Computed values

compound; space group; case; theory; remark; result; experiment
Mo2S3Se; P3m1, No. 156; neutral Se-site vacancy (V_Se), relative to the pure elements, supercell of 24 atoms; LDA; doubtful: it includes the strain energy of another functional's geometry; formation enthalpy 2.8 eV; -
TiPtGe; R3m, No. 160; neutral Ti-site vacancy (V_Ti), (111) biaxial strain ε = -0.5%, 24-atom cell, relative to the pure elements; PBE; doubtful: it includes the strain energy of another functional's geometry; formation enthalpy 3.8 eV; -
La2Sb; I4/mmm, No. 139; Sb-site Pb (Pb_Sb), 1 out of 10; r2SCAN; -; DOS within ~0.4 eV of EF 1.087 states/eV per atom; -
InGaPAs; P3m1, No. 156; -; PET-OMat-S (machine-learned potential); -; "Voigt–Reuss–Hill shear modulus 31.35 GPa; Young's modulus (Voigt–Reuss–Hill average) 79.56 GPa; elastic modulus C11 99.31 GPa; elastic modulus C12 40.31 GPa; elastic modulus C13 27.34 GPa; elastic modulus C33 128.3 GPa"; -
InBi; P4/nmm, No. 129; -; PW91; -; DOS within ~0.2 eV of EF 0.264 states/eV per atom; -
WS3; P4/ncc, No. 130; 2D slab, number of layers: 3; r2SCAN+D3(BJ); -; EA 4.8 eV; -
Ca2Si2As2PBr3; Cm; -; PBEsol; -; "calculated density 3.540 g/cm3; nearest-neighbor distance averaged over all atoms 2.523 Å; unit cell dimension a 18.57 Å; unit-cell parameter b 4.038 Å; unit-cell edge length c 7.024 Å; β angle of the conventional unit cell 97.29 °"; -
(010)-oriented MnP-type PtSi surface; -; slab thickness = 7.2 Å; PBE; -; electron work function 4.9 eV; PtSi (Pnma): work function 5.4 eV (300 K)
(010)-oriented Pt2GeSi surface; Pmc21, No. 26; slab thickness = 12.2 Å; PBE; -; "nearest-neighbor distance averaged over all atoms 2.423 Å; slab thickness between the outermost nuclei 10.72 Å; closest atom–atom distance 2.344 Å"; -
Sn2SiGe3; Cm; -; PBEsol; -; softest optical mode frequency at q = 0 (negative if unstable) 57.43 cm⁻¹; -
1T-TiSe2; P-3m1, No. 164; 2D slab, number of layers: 2; PBE+D3(BJ); -; cleavage energy 0.6 J/m²; -
L10 TiGa; -; -; SCAN; doubtful: it includes the strain energy of another functional's geometry; formation energy from the elements -0.6 eV atom⁻¹; -
Pb2SSe; P4/nmm, No. 129; neutral antisite Se on the Pb sublattice (Se_Pb) (next to 1 S and 5 Se), simulation box of 32 atoms; LDA; -; calculated ε(lowest unoccupied) − ε(highest occupied) 0.156 eV; -
Si3H; -; 2D slab, H → Br in the outermost H layer; PBE; -; calculated Eg^dir 1.447 eV; -
SnGeSe2; Pmc21, No. 26; -; MS2; doubtful: it includes the strain energy of another functional's geometry; formation energy from the elements -0.3 eV atom⁻¹; -
K4Se3S3; P1, No. 1; -; PBEsol; -; "Voigt–Reuss–Hill shear modulus 9.98 GPa; Young's modulus (Voigt–Reuss–Hill average) 25.05 GPa; ω_max(Γ) of the simulation cell 443.0 cm⁻¹; ΔE_mix vs. Cmc21 K2S3 and Cmc21 K2Se3 27.30 meV atom⁻¹; Poisson's ratio from the Hill-averaged bulk and shear moduli 0.255; vL (polycrystal) 3.243 km/s"; -
(110)-oriented face-centered cubic Ti surface; -; slab thickness = 8.6 Å; spline MEAM (force field); -; E_surf 1.7 J/m²; Ti (P63/mmc): mean surface energy 1.7 J/m²
rock-salt InN; Fm-3m, No. 225; -; PBE; doubtful; DOS within ~0.2 eV of EF 0.017 states/eV per atom; -
TiSi; -; (001) film, about 10 Å thick, with Cu for the outermost Si; PBEsol; -; calculated electronic band gap 0.0 eV; -
InAlAsSb; R3m, No. 160; neutral As-site vacancy (V_As), relative to the pure elements, supercell of 28 atoms; PET-MAD-S 1.6 (machine-learned potential); -; formation enthalpy 1.1 eV; -
CoNiAl2; P21; -; optB88-vdW; -; DOS within ~0.2 eV of EF 0.753 states/eV per atom; -
Ca4Sb2Se; P-6m2, No. 187; -; PBEsol; -; "elastic modulus C13 21.47 GPa; elastic modulus C33 56.29 GPa; elastic modulus C44 10.64 GPa"; -
In2Sb6Se6Te5S; -; 2D slab; rev-vdW-DF2; doubtful: it includes the strain energy of another functional's geometry; formation energy from the elements -0.1 eV atom⁻¹; -
MnS; R-3m, No. 166; -; PBE; -; highest spin moment of any atom 4.085 μB; MnS (α, Fm-3m): ordered moment 5 μB (for Mn, 4.2 K)
InGa2PAs2; I-4m2; -; PBEsol; -; atomic volume 24 A^3/atom; -
GaAlAs2; P3m1, No. 156; -; MACE-MPA-0+D3(BJ) (machine-learned potential); -; atomic volume 23 A^3/atom; -
Rb2AgInBrCl5; I4mm, No. 107; -; revPBE+D3(BJ); -; formation energy from the elements -1.5 eV atom⁻¹; -
CaSiGe; R3m, No. 160; -; LDA; doubtful: it includes the strain energy of another functional's geometry; formation energy from the elements -0.5 eV atom⁻¹; -
Si2SeS3; Cm, No. 8; -; PET-MAD-S 1.6+D3(BJ) (machine-learned potential); -; atomic volume 26 A^3/atom; -
Cd2SeTe; P3m1; (11-20) surface, 9.1 Å film; PBEsol; -; ionization potential 5.6 eV; -
CdZnGa4O8; F-43m, No. 216; neutral O-site vacancy (V_O) (next to 1 Cd and 3 Ga), simulation box of 28 atoms; PBE0@PBE; -; "calculated widest DOS gap near the Fermi level EF 2.454 eV; calculated ε(lowest unoccupied) − ε(highest occupied) 2.454 eV"; -
(111)-oriented δ-TiH2 surface; Fm-3m, No. 225; slab thickness = 17.9 Å; r2SCAN; -; electron work function 4.1 eV; -